{"compound": "NaErO2", "space_group": "I41/amd", "method": "SevenNet-l3i5 (machine-learned potential)", "remark": "without LO-TO splitting", "highest phonon wavenumber at q = 0 (without LO–TO splitting) [cm-1]": 413}
{"compound": "Cs2RbAsF6", "space_group": "Fm-3m", "method": "LDA", "remark": "without LO-TO splitting", "highest phonon wavenumber at q = 0 (without LO–TO splitting) [cm-1]": 522}
{"compound": "ScPtPdIn", "space_group": "F-43m", "method": "BEEF-vdW", "remark": "without LO-TO splitting", "highest phonon wavenumber at q = 0 (without LO–TO splitting) [cm-1]": 201}
{"compound": "CoCu7", "space_group": "Fm-3m", "method": "HSE12", "remark": "not the ground state; doubtful; without LO-TO splitting", "highest phonon wavenumber at q = 0 (without LO–TO splitting) [cm-1]": 246}
{"compound": "ScTaO4", "space_group": "I-4m2", "system": "-1.5% strain applied along the [001] axis", "method": "LDA", "remark": "without LO-TO splitting", "highest phonon wavenumber at q = 0 (without LO–TO splitting) [cm-1]": 698}
{"compound": "Heusler TiCo2Al", "system": "(001)-plane biaxial strain: +1.2%", "method": "PBEsol", "remark": "without LO-TO splitting", "highest phonon wavenumber at q = 0 (without LO–TO splitting) [cm-1]": 357}
{"compound": "Nb10MnRe", "space_group": "I4/mmm", "method": "PBEsol", "remark": "without LO-TO splitting", "highest phonon wavenumber at q = 0 (without LO–TO splitting) [cm-1]": 252}
{"compound": "NaKInGaF6", "space_group": "F-43m", "system": "[001], [110] shear strain component = +3%", "method": "HSE06", "remark": "without LO-TO splitting", "highest phonon wavenumber at q = 0 (without LO–TO splitting) [cm-1]": 530}
{"compound": "SrPdZn2In", "space_group": "Imm2", "method": "PBEsol", "remark": "without LO-TO splitting", "highest phonon wavenumber at q = 0 (without LO–TO splitting) [cm-1]": 193}
{"compound": "SrLaPd6Au4", "space_group": "Immm", "method": "r2SCAN", "remark": "without LO-TO splitting", "highest phonon wavenumber at q = 0 (without LO–TO splitting) [cm-1]": 228}
{"compound": "TlHfS2Cl", "space_group": "P2_1/m", "system": "+3% strain applied along the [010] axis", "method": "r2SCAN", "remark": "without LO-TO splitting", "highest phonon wavenumber at q = 0 (without LO–TO splitting) [cm-1]": 330}
{"compound": "WMoO6", "space_group": "R3m", "system": "2 GPa", "method": "r2SCAN", "remark": "without LO-TO splitting", "highest phonon wavenumber at q = 0 (without LO–TO splitting) [cm-1]": 1074}
{"compound": "Tl2AgIrCl6", "space_group": "P-3m1", "system": "in the unit cell of Cs2AgIrCl6", "method": "r2SCAN", "remark": "without LO-TO splitting", "highest phonon wavenumber at q = 0 (without LO–TO splitting) [cm-1]": 309}
{"compound": "Ba2Zn4AlGaPb2", "space_group": "Amm2", "method": "PET-MAD-S 1.6 (machine-learned potential)", "remark": "without LO-TO splitting", "highest phonon wavenumber at q = 0 (without LO–TO splitting) [cm-1]": 241}
{"compound": "FeB", "space_group": "Cmcm", "method": "PET-OMat-S (machine-learned potential)", "remark": "without LO-TO splitting", "highest phonon wavenumber at q = 0 (without LO–TO splitting) [cm-1]": 736}
{"compound": "Na2GeMoN4", "space_group": "I-4", "system": "+0.8% strain applied along the [001] axis", "method": "r2SCAN", "remark": "without LO-TO splitting", "highest phonon wavenumber at q = 0 (without LO–TO splitting) [cm-1]": 974}